compound	symmetry	system	theory	Seebeck coefficient α (no doping, 300 K, 1/τ ∝ DOS) [μV K⁻¹]
AuTe2Cl	Cmcm, #63	temperature: 300	scattering in proportion to the density of states in r2SCAN with spin-orbit coupling	51
TbTaRu2	Fm-3m	temperature: 300	scattering in proportion to the density of states in r2SCAN with spin-orbit coupling	-4